intermetallic NiPtAl$_2$ (P4/mmm), [001] axis strained by +1.6%, remaining dimensions unchanged | LDA | average DOS within approximately ±0.2 eV of the Fermi level: 0.434 states/eV per atom | average Fermi velocity: 6.385 10⁵ m/s
zinc silicide (ZnSi) (R-3m), in the ZnAl lattice | PBEsol | average DOS within approximately ±0.2 eV of the Fermi level: 0.386 states/eV per atom | isotropically averaged Drude plasma energy: 11.39 eV | free-carrier plasma energy in the ab plane: 11.67 eV | ω$_p$ ∥ c: 10.80 eV | ρ × λ (directional average): 5.533 10⁻¹⁶ Ω m² | basal-plane ρλ: 5.299 10⁻¹⁶ Ω m²
intermetallic Nb$_3$Pd (Pm-3n) | WC | average DOS within approximately ±0.2 eV of the Fermi level: 1.199 states/eV per atom
scandium aluminum nitride (Sc$_3$AlN) (Pm-3m) | r2SCAN | average DOS within approximately ±0.2 eV of the Fermi level: 0.463 states/eV per atom | G$_{Hill}$: 93.31 GPa | Young's modulus E in the Hill approximation: 220.7 GPa | C$_{11}$: 240.6 GPa | C$_{12}$: 53.45 GPa | C$_{44}$: 93.13 GPa; vs experimental value: Young's modulus = 249 GPa (cubic)